| crystal | symmetry | theory | result |
|---|---|---|---|
| CaZnAgIn | F-43m | HSE06 | C44 32.21 GPa; Voigt-Reuss-Hill Poisson ratio ν_VRH 0.312; aggregate compressional wave velocity VP 3.579 km/s; polycrystalline transverse sound velocity 1.871 km/s; θD^el 224.6 K |
| trigonal Cd₃HgSeTe₃ | P3m1, trigonal | PET-OMAD-S+D3(BJ) (machine-learned potential) | C44 9.70 GPa; Voigt-Reuss-Hill Poisson ratio ν_VRH 0.388; aggregate compressional wave velocity VP 3.092 km/s; polycrystalline transverse sound velocity 1.325 km/s; θD^el 141.0 K |
| hexagonal HgCaO₂ | P6₃/mmc, hexagonal | PET-OMAD-S (machine-learned potential) | C44 13.92 GPa; Voigt-Reuss-Hill Poisson ratio ν_VRH 0.336 |
| rhombohedral Al₄BAs₅ | R3m, rhombohedral | PET-MAD-S 1.6 (machine-learned potential) | C44 41.75 GPa; Voigt-Reuss-Hill Poisson ratio ν_VRH 0.247; Vickers hardness (empirical model) 6.905 GPa; aggregate compressional wave velocity VP 5.919 km/s; polycrystalline transverse sound velocity 3.432 km/s; θD^el 410.4 K |